Crystal; Case; Theory; Remark; Result
Si–N bond-breaking reaction between H₂F₃⁻ and a cluster mimicking silicon nitride (Si(NH₂)₂(OH)-N(SiH₃)₂) under aqueous conditions; 3 extra explicit H2O, [etchant] = 1 M, associative pathway; LC-ωPBE-D3(BJ)/SMD//B3LYP-D4; "this method missed its lab check; in ωB97M-V/SMD it lies below a neighboring minimum, so is no barrier from that side"; "relative Gibbs energy of TS4 (hydrogen transfer, 25 °C, separated reactants taken as zero) -10.6 kJ mol⁻¹; Gibbs free energy of TS5 (H transfer) relative to the separated reactants at 25 °C -9.1 kJ mol⁻¹"
H₃PO₄-mediated Si–N bond scission by water at the Si(NH₂)₂-NH unit of the Si(NH₂)₂NH(SiH₂NH)₃ ring (silicon nitride cluster model, aqueous phase); 3 extra explicit H2O, [etchant] = 1 M, associative pathway; ωB97M-V/SMD//B3LYP-D4; "this method missed its lab check; in ωB97M-V/SMD it lies below a neighboring minimum, so is no barrier from that side"; relative Gibbs energy of TS4 (hydrogen transfer, 25 °C, separated reactants taken as zero) -24.8 kJ mol⁻¹
the aqueous cleavage of the Si-N bond of SiF2-NH in the ring SiF2NH(SiH2NH)2 (a cluster model of silicon nitride) by water (helped by H3PO4); 3 further explicit waters, etchant at 1 mol/L, associative path; LC-ωPBE-D3(BJ)/SMD//B3LYP-D4; this method missed its lab check; "relative Gibbs energy of TS4 (2 H transfers, 25 °C, separated reactants taken as zero) 9.5 kJ mol⁻¹; free energy ΔG of the fourth reaction intermediate referenced to infinitely separated reactants (adduct, 25 °C) -47.5 kJ mol⁻¹; Gibbs energy of the fifth transition state relative to the separated reactants (Si-O breaks and 3 H transfers, 25 °C) 29.5 kJ/mol; relative Gibbs energy of intermediate 5 (adduct, 25 °C, separated reactants = 0) 12.6 kJ mol⁻¹; ΔG_TS6 relative to the separated reactants, H-transfer step, 25 °C 16.4 kJ mol⁻¹; Gibbs free energy of intermediate 6 (adduct) relative to the separated reactants at 25 °C 4.8 kJ mol⁻¹"
breaking of the Si–O bond by an aqueous H₂PO₄⁻ ion in a Si(NH₂)₃-OSiH₃ cluster representing silicon oxynitride; 3 extra explicit H2O, [etchant] = 1 M, associative pathway; r2SCAN-D4/SMD//B3LYP-D4; this method missed its lab check; "Gibbs energy of the Si–O bond-forming transition state TS4 referenced to infinitely separated reactants at 25 °C 13.5 kJ mol⁻¹; free energy ΔG of the fourth reaction intermediate referenced to infinitely separated reactants (adduct, 25 °C) -83.6 kJ mol⁻¹; Gibbs free energy of TS5 (H transfer) relative to the separated reactants at 25 °C -12.3 kJ mol⁻¹; relative Gibbs energy of intermediate 5 (adduct, 25 °C, separated reactants = 0) -40.4 kJ mol⁻¹; Gibbs energy of the sixth transition state relative to the separated reactants (Si-O breaks and H transfer, 25 °C) 12.7 kJ/mol; G_rel of the product complex (25 °C, reference: infinitely separated reactants) -48.9 kJ mol⁻¹"
attack of H₃PO₄(aq) that breaks the Si–N bond of Si(NH₂)₂(OH)-NHSiH₃ (a cluster representing silicon nitride); 4 extra explicit H2O, [etchant] = 1 M, associative pathway; ωB97M-V/SMD//B3LYP-D4; "this method missed its lab check; in ωB97M-V/SMD it lies below a neighboring minimum, so is no barrier from that side"; relative Gibbs energy of TS4 (hydrogen transfer, 25 °C, separated reactants taken as zero) -39.8 kJ mol⁻¹
Si-O bond breaking by HF(aq) in SiO₂ modeled as a Si(OH)F₂-OSiH₃ cluster; cluster-continuum, 1 added explicit waters, etchant at 1 M, addition–elimination via an adduct; LC-ωPBE-D3(BJ)/SMD//B3LYP-D4; "this method missed its lab check; a structure keeps a stray imaginary mode"; Gibbs free energy change at 25 °C on going from the separated reactants to transition state 4 (breaking of the Si-O bond) 36.0 kJ mol⁻¹
splitting in aqueous solution, by the F⁻ anion with the NH₄⁺ cation, of the Si–N bond in the Si(NH₂)F₂-N(SiH₃)₂ cluster used to model silicon nitride; with 3 extra water molecules treated explicitly, 1 mol L⁻¹ preassembled etchant, via an associative pathway; ωB97M-V/SMD//B3LYP-D4; this method missed its lab check; "relative Gibbs energy of TS4 (hydrogen transfer, 25 °C, separated reactants taken as zero) -25.5 kJ mol⁻¹; free energy ΔG of the fourth reaction intermediate referenced to infinitely separated reactants (adduct, 25 °C) -28.9 kJ mol⁻¹; G(TS5, Si–N cleavage) − G(separated reactants) at 25 °C -17.9 kJ mol⁻¹; G_rel of the product complex (25 °C, reference: infinitely separated reactants) -72.7 kJ mol⁻¹"
Si-O bond breaking by HF(aq) in SiO₂ modeled as a Si(OH)₃-OSi(OH)₃ cluster; cluster-continuum, 1 added explicit waters, etchant at 1 M, addition–elimination via an adduct; PBE0-D3(BJ)/SMD//B3LYP-D4; "this method missed its lab check; in ωB97M-V/SMD it lies below a neighboring minimum, so is no barrier from that side"; Gibbs free energy change at 25 °C on going from the separated reactants to transition state 4 (breaking of the Si-O bond) 38.2 kJ mol⁻¹
cleavage of the Si–N bond by aqueous H₂F₃⁻ in the Si(CH₃)(NH₂)₂-NHSiH₃ cluster model of SiCN; 3 extra explicit H2O, [etchant] = 1 M, associative pathway; r2SCAN-D4/SMD//B3LYP-D4; "this method missed its lab check; in ωB97M-V/SMD it lies below a neighboring minimum, so is no barrier from that side"; relative Gibbs energy of TS4 (hydrogen transfer, 25 °C, separated reactants taken as zero) -44.7 kJ mol⁻¹
rupture of the Ge–N linkage of GeF₃-NHGe(OH)₃, a molecular model of the oxidised germanium nitride surface, by the F⁻ anion in aqueous medium; 3 extra explicit H2O, [etchant] = 1 M, associative pathway; ωB97M-V/C-PCM//B3LYP-D4; this method missed its lab check; "Gibbs free energy change at 25 °C on going from the separated reactants to transition state 4 (breaking of the Ge-N bond) -63.5 kJ mol⁻¹; G_rel of the product complex (25 °C, reference: infinitely separated reactants) -83.2 kJ mol⁻¹"
the aqueous cleavage of the Si-N bond of SiF3-NHSi(NH2)3 (a cluster model of silicon nitride) by acid hydrolysis with H3O⁺; 3 further explicit waters, etchant at 1 mol/L, associative path; PBE0-D3(BJ)/SMD//B3LYP-D4; this method missed its lab check; "Gibbs free energy change at 25 °C on going from the separated reactants to transition state 4 (breaking of the Si-N bond) -28.6 kJ mol⁻¹; G_rel of the product complex (25 °C, reference: infinitely separated reactants) -65.5 kJ mol⁻¹"
aqueous-phase Si–O bond cleavage of Si(NH₂)₃–OSiH₃ (silicon oxynitride cluster) by HF alongside H₃PO₄; with 3 extra water molecules treated explicitly, 1 mol L⁻¹ preassembled etchant, via an associative pathway; r2SCAN-D4/SMD//B3LYP-D4; this method missed its lab check; "TS4 free energy relative to the separate reactants at 25 °C (Si-O forms, H transfer) -51.3 kJ mol⁻¹; free energy ΔG of the fourth reaction intermediate referenced to infinitely separated reactants (adduct, 25 °C) -148.5 kJ mol⁻¹; Gibbs energy of the fifth transition state relative to the separated reactants (Si-O breaks and 2 H transfers, 25 °C) -51.9 kJ/mol; G_rel of the product complex (25 °C, reference: infinitely separated reactants) -97.2 kJ mol⁻¹"